Calculated properties

BiCo13La6 (#140) by r2SCAN → volume 19 Å³ per atom
Ba3Se2Cl2 (#166) by G0W0@r²SCAN, before the exciton → computed G₀W₀ quasiparticle gap (excitonic effects neglected) 4.60 eV
AgTlF6 (#84) by r2SCAN → volume 18 Å³ per atom
Ca2Fe2O5 (Ima2) by PBEsol → net spin moment 0.0 μB per atom
TiMg3O4 (#13), no spin by r2SCAN → formation energy -2.8 eV atom⁻¹
RhV3 (#223) by r2SCAN → density ρ 7.94 g/cm³, decomposition energy ΔE_d (compound minus competing phases) -57 meV/atom, atomization energy per atom 5.23 eV atom⁻¹, DOS at the Fermi level 0.50 per eV per atom
CsAcO2 (R-3m) by r²SCAN+rVV10 → volume 23 Å³ per atom
RbIF6 (#166) by PBE → volume 21 Å³ per atom
IrOs6 (#62) by r2SCAN → density ρ 22.55 g/cm³, decomposition energy ΔE_d (compound minus competing phases) -4 meV/atom, atomization energy per atom 7.99 eV atom⁻¹, DOS at the Fermi level 0.57 per eV per atom
LiC3I (#147) by r²SCAN+rVV10 → volume 17 Å³ per atom
Ni2Cu3SbO6 (#12) by r2SCAN → density ρ 6.27 g/cm³, decomposition energy ΔE_d (compound minus competing phases) -34 meV/atom, atomization energy per atom 4.47 eV atom⁻¹
Pt3NiY4 (#6) by r2SCAN → B_0 102 GPa
TaLuO4 (#36) by HSE06 → computed smallest direct band-gap energy E_g,dir 5.49 eV, density ρ 8.88 g/cm³, decomposition energy ΔE_d (compound minus competing phases) 93 meV/atom; vs expt.: TaLuO4 (phase not stated): density 9.75 g/cm³
K2ZrSe3 (Cmc21) by PBE → volume 34 Å³ per atom
Zn2P2S6 (#12) by HSEsol → volume 20 Å³ per atom
PdRhO4 (Pmmm) by PBEsol → formation energy -0.6 eV atom⁻¹
WMo2Co3P3 (Amm2) by r2SCAN → maximum local magnetic moment 0.24 Bohr magnetons, μ_0M_s 0.06 T, absolute spin polarisation at the Fermi level 20 %, energy of the lowest non-ferromagnetic order relative to the ferromagnetic state 1 meV per magnetic atom
vacancy-ordered double perovskite PdCs2Br6 (#225) by an optimally tuned hybrid with spin-orbit coupling → computed energy gap 2.1 eV; vs expt.: band gap 1.6 eV (indirect)
Ac2La2N2Te3 (#12) by r²SCANh → net spin moment 0.0 μB per atom
TaI2Cl2 (Immm) by DD-r²SCANH with spin-orbit coupling → computed energy gap 2.5 eV
Tl3OI (Pm-3m) by r²SCAN+rVV10 → net spin moment 0.0 μB per atom
SnAlPbBr7 (#143) by HSE06 → computed smallest direct band-gap energy E_g,dir 3.35 eV
La2OC2N4 (#15) by HSE06 → computed smallest direct band-gap energy E_g,dir 4.75 eV
LuKOF2 (#123) by PBE → volume 17 Å³ per atom